First-principles data

Q: What does r²SCAN+U shifted to the HSE06 gap give for CdF9K3Mn2 in P-3m1?
A: The onset of direct absorption at 1 per μm is 4.60 eV, the calculated onset above band gap is 0.42 eV, the onset of direct absorption at 10 per μm is 7.75 eV, the direct absorption at 589 nm is 0.00 per μm and the efficiency of an ideal solar cell 0.5 μm thick by direct absorption is 0.0 %.

Task: estimate the r²SCAN shifted to the HSE06 gap result for BeLi2O4Pb in I-4.
Answer: onset of direct absorption at 1 per μm 3.11 eV, calculated onset above band gap 0.01 eV, onset of direct absorption at 10 per μm 3.44 eV, direct absorption at 589 nm 0.00 per μm and efficiency of an ideal solar cell 0.5 μm thick by direct absorption 3.3 %

Task: estimate the r²SCAN shifted to the HSE06 gap result for KHoP4O12 in C2/c (remark: 4f levels left out).
Answer: onset of direct absorption at 1 per μm 8.27 eV, calculated onset above band gap 0.80 eV, onset of direct absorption at 10 per μm 9.03 eV, direct absorption at 589 nm 0.00 per μm and efficiency of an ideal solar cell 0.5 μm thick by direct absorption 0.0 %

Q: What does r²SCAN shifted to the HSE06 gap give for SrGe(BO3)2 in R-3?
A: The onset of direct absorption at 1 per μm is 6.84 eV, the calculated onset above band gap is 0.34 eV, the onset of direct absorption at 10 per μm is 7.07 eV, the direct absorption at 589 nm is 0.00 per μm and the efficiency of an ideal solar cell 0.5 μm thick by direct absorption is 0.0 %.

Task: estimate the r²SCAN shifted to the HSE06 gap result for CuMg30AlO32 in P4/mmm.
Answer: onset of direct absorption at 1 per μm 5.88 eV, calculated onset above band gap 2.45 eV, onset of direct absorption at 10 per μm 7.40 eV, direct absorption at 589 nm 0.00 per μm and efficiency of an ideal solar cell 0.5 μm thick by direct absorption 0.0 %

Task: estimate the r²SCAN shifted to the HSE06 gap result for C2NaO6Y in C2/c.
Answer: onset of direct absorption at 1 per μm 7.02 eV, calculated onset above band gap 0.95 eV, onset of direct absorption at 10 per μm 7.76 eV, direct absorption at 589 nm 0.00 per μm and efficiency of an ideal solar cell 0.5 μm thick by direct absorption 0.0 %

Task: estimate the r²SCAN+rVV10 shifted to the HSE06 gap result for BiNO4 in Pcca.
Answer: onset of direct absorption at 1 per μm 4.25 eV, calculated onset above band gap 0.16 eV, onset of direct absorption at 10 per μm 4.52 eV, direct absorption at 589 nm 0.00 per μm and efficiency of an ideal solar cell 0.5 μm thick by direct absorption 0.0 %

Task: estimate the r²SCAN shifted to the HSE06 gap result for CsF6GeNa in Pbcm.
Answer: onset of direct absorption at 1 per μm 9.04 eV, calculated onset above band gap 0.56 eV, onset of direct absorption at 10 per μm 9.52 eV, direct absorption at 589 nm 0.00 per μm and efficiency of an ideal solar cell 0.5 μm thick by direct absorption 0.0 %

Q: What does r²SCAN shifted to the HSE06 gap give for BeO3Si in Ibam?
A: The onset of direct absorption at 1 per μm is 8.87 eV, the calculated onset above band gap is 1.32 eV, the onset of direct absorption at 10 per μm is 9.35 eV, the direct absorption at 589 nm is 0.00 per μm and the efficiency of an ideal solar cell 0.5 μm thick by direct absorption is 0.0 %.

Q: What does r²SCAN shifted to the HSE06 gap give for O7P2Sb in P21/c?
A: The onset of direct absorption at 1 per μm is 4.36 eV, the calculated onset above band gap is 0.14 eV, the onset of direct absorption at 10 per μm is 6.21 eV, the direct absorption at 589 nm is 0.00 per μm and the efficiency of an ideal solar cell 0.5 μm thick by direct absorption is 0.0 %.

Task: estimate the r²SCAN shifted to the HSE06 gap result for LiRaS3Y in Cmcm.
Answer: onset of direct absorption at 1 per μm 3.38 eV, calculated onset above band gap 0.51 eV, onset of direct absorption at 10 per μm 4.26 eV, direct absorption at 589 nm 0.00 per μm and efficiency of an ideal solar cell 0.5 μm thick by direct absorption 1.7 %

Q: What does r²SCAN shifted to the HSE06 gap give for Ba5O21Y8Zn4 in I4/m?
A: The onset of direct absorption at 1 per μm is 5.45 eV, the calculated onset above band gap is 0.55 eV, the onset of direct absorption at 10 per μm is 5.98 eV, the direct absorption at 589 nm is 0.00 per μm and the efficiency of an ideal solar cell 0.5 μm thick by direct absorption is 0.0 %.

Task: estimate the r²SCAN+rVV10 shifted to the HSE06 gap result for Br6Cs2RbTl3 in C2/m.
Answer: onset of direct absorption at 1 per μm 4.39 eV, calculated onset above band gap 0.35 eV, onset of direct absorption at 10 per μm 4.88 eV, direct absorption at 589 nm 0.00 per μm and efficiency of an ideal solar cell 0.5 μm thick by direct absorption 0.0 %

Q: What does r²SCAN+rVV10 shifted to the HSE06 gap give for C16H14BrNO2 in P21?
A: The onset of direct absorption at 1 per μm is 4.74 eV, the calculated onset above band gap is 0.07 eV, the onset of direct absorption at 10 per μm is 5.07 eV, the direct absorption at 589 nm is 0.00 per μm and the efficiency of an ideal solar cell 0.5 μm thick by direct absorption is 0.0 %.

Task: estimate the r²SCAN shifted to the HSE06 gap result for Ta2O5 in P2/m.
Answer: onset of direct absorption at 1 per μm 4.83 eV, calculated onset above band gap 0.93 eV, onset of direct absorption at 10 per μm 5.02 eV, direct absorption at 589 nm 0.00 per μm and efficiency of an ideal solar cell 0.5 μm thick by direct absorption 0.0 %

Q: What does r²SCAN shifted to the HSE06 gap give for BiLuO3 in C2/c?
A: The onset of direct absorption at 1 per μm is 4.37 eV, the calculated onset above band gap is 0.27 eV, the onset of direct absorption at 10 per μm is 4.76 eV, the direct absorption at 589 nm is 0.00 per μm and the efficiency of an ideal solar cell 0.5 μm thick by direct absorption is 0.0 %.

Task: estimate the r²SCAN+U+rVV10 shifted to the HSE06 gap result for Cl2Co2O3Se in P21/m.
Answer: onset of direct absorption at 1 per μm 4.12 eV, calculated onset above band gap 0.01 eV, onset of direct absorption at 10 per μm 4.55 eV, direct absorption at 589 nm 0.00 per μm and efficiency of an ideal solar cell 0.5 μm thick by direct absorption 0.0 %

Q: What does r²SCAN+U+rVV10 shifted to the HSE06 gap give for Br2ClCr in C2/m?
A: The onset of direct absorption at 1 per μm is 3.24 eV, the calculated onset above band gap is 0.24 eV, the onset of direct absorption at 10 per μm is 3.42 eV, the direct absorption at 589 nm is 0.00 per μm and the efficiency of an ideal solar cell 0.5 μm thick by direct absorption is 2.5 %.

Q: What does r²SCAN+rVV10 shifted to the HSE06 gap give for Br6MgRb4 in R-3c?
A: The onset of direct absorption at 1 per μm is 5.31 eV, the calculated onset above band gap is 0.03 eV, the onset of direct absorption at 10 per μm is 6.16 eV, the direct absorption at 589 nm is 0.00 per μm and the efficiency of an ideal solar cell 0.5 μm thick by direct absorption is 0.0 %.

Task: estimate the r²SCAN+rVV10 shifted to the HSE06 gap result for CaCl6NaTl in P-31c.
Answer: onset of direct absorption at 1 per μm 3.69 eV, calculated onset above band gap 0.03 eV, onset of direct absorption at 10 per μm 3.92 eV, direct absorption at 589 nm 0.00 per μm and efficiency of an ideal solar cell 0.5 μm thick by direct absorption 0.6 %

Q: What does r²SCAN+rVV10 shifted to the HSE06 gap give for Cs4La3CeS8 in R-3m?
A: The onset of direct absorption at 1 per μm is 5.10 eV, the calculated onset above band gap is 2.18 eV, the onset of direct absorption at 10 per μm is 5.22 eV, the direct absorption at 589 nm is 0.00 per μm and the efficiency of an ideal solar cell 0.5 μm thick by direct absorption is 1.5 %.

Q: What does r²SCAN+rVV10 shifted to the HSE06 gap give for BaRb2Se4Sn in I-42m?
A: The onset of direct absorption at 1 per μm is 2.83 eV, the calculated onset above band gap is 0.03 eV, the onset of direct absorption at 10 per μm is 3.22 eV, the direct absorption at 589 nm is 0.00 per μm and the efficiency of an ideal solar cell 0.5 μm thick by direct absorption is 6.7 %.

Task: estimate the r²SCAN+rVV10 shifted to the HSE06 gap result for C6H6ONBr in P21.
Answer: onset of direct absorption at 1 per μm 4.79 eV, calculated onset above band gap 0.03 eV, onset of direct absorption at 10 per μm 4.84 eV, direct absorption at 589 nm 0.00 per μm and efficiency of an ideal solar cell 0.5 μm thick by direct absorption 0.0 %

Task: estimate the r²SCAN+rVV10 shifted to the HSE06 gap result for FrGa3Cl8 in C2/m.
Answer: onset of direct absorption at 1 per μm 5.17 eV, calculated onset above band gap 0.11 eV, onset of direct absorption at 10 per μm 5.19 eV, direct absorption at 589 nm 0.00 per μm and efficiency of an ideal solar cell 0.5 μm thick by direct absorption 0.0 %

Task: estimate the r²SCAN shifted to the HSE06 gap result for Ba4FKO14Ti5 in P4/mmm.
Answer: onset of direct absorption at 1 per μm 3.48 eV, calculated onset above band gap 0.92 eV, onset of direct absorption at 10 per μm 3.74 eV, direct absorption at 589 nm 0.00 per μm and efficiency of an ideal solar cell 0.5 μm thick by direct absorption 1.4 %

Task: estimate the r²SCAN+U shifted to the HSE06 gap result for BaMnF5 in C2/c.
Answer: onset of direct absorption at 1 per μm 5.79 eV, calculated onset above band gap 1.29 eV, onset of direct absorption at 10 per μm 6.97 eV, direct absorption at 589 nm 0.00 per μm and efficiency of an ideal solar cell 0.5 μm thick by direct absorption 0.0 %

Q: What does r²SCAN shifted to the HSE06 gap give for Na2O21P6Ta2 in P63/m?
A: The onset of direct absorption at 1 per μm is 5.49 eV, the calculated onset above band gap is 0.27 eV, the onset of direct absorption at 10 per μm is 5.66 eV, the direct absorption at 589 nm is 0.00 per μm and the efficiency of an ideal solar cell 0.5 μm thick by direct absorption is 0.0 %.

Q: What does r²SCAN shifted to the HSE06 gap give for LiYMgCl6 in P-31c?
A: The onset of direct absorption at 1 per μm is 6.39 eV, the calculated onset above band gap is 0.20 eV, the onset of direct absorption at 10 per μm is 6.59 eV, the direct absorption at 589 nm is 0.00 per μm and the efficiency of an ideal solar cell 0.5 μm thick by direct absorption is 0.0 %.

Task: estimate the r²SCAN+rVV10 shifted to the HSE06 gap result for Rb2PdCl4 in P4/mmm.
Answer: onset of direct absorption at 1 per μm 4.52 eV, calculated onset above band gap 1.28 eV, onset of direct absorption at 10 per μm 4.87 eV, direct absorption at 589 nm 0.00 per μm and efficiency of an ideal solar cell 0.5 μm thick by direct absorption 0.1 %

Q: What does r²SCAN+rVV10 shifted to the HSE06 gap give for C12H8Cl6O2 in P-1?
A: The onset of direct absorption at 1 per μm is 4.51 eV, the calculated onset above band gap is 0.07 eV, the onset of direct absorption at 10 per μm is 5.12 eV, the direct absorption at 589 nm is 0.00 per μm and the efficiency of an ideal solar cell 0.5 μm thick by direct absorption is 0.0 %.

Q: What does r²SCAN+rVV10 shifted to the HSE06 gap give for FrGaSe2 in C2/c?
A: The onset of direct absorption at 1 per μm is 3.58 eV, the calculated onset above band gap is 0.19 eV, the onset of direct absorption at 10 per μm is 4.02 eV, the direct absorption at 589 nm is 0.00 per μm and the efficiency of an ideal solar cell 0.5 μm thick by direct absorption is 0.9 %.

Task: estimate the r²SCAN+U+rVV10 shifted to the HSE06 gap result for Br2Cl2Na2V in Cmmm.
Answer: onset of direct absorption at 1 per μm 4.67 eV, calculated onset above band gap 0.34 eV, onset of direct absorption at 10 per μm 5.75 eV, direct absorption at 589 nm 0.00 per μm and efficiency of an ideal solar cell 0.5 μm thick by direct absorption 0.0 %